Calculations on interstitial Mo in monoclinic HfO2 (P21/c) (net spin 1 μB at charge -3 and 0 μB at charge -4) with r²SCAN (remark: one charge is never the lowest (negative U); one charge would lose its carrier to a band; such barriers missed their lab check, and real ones can be far lower) yield a classical electron capture barrier at charge -3 from the configuration coordinate diagram of 0.40 eV.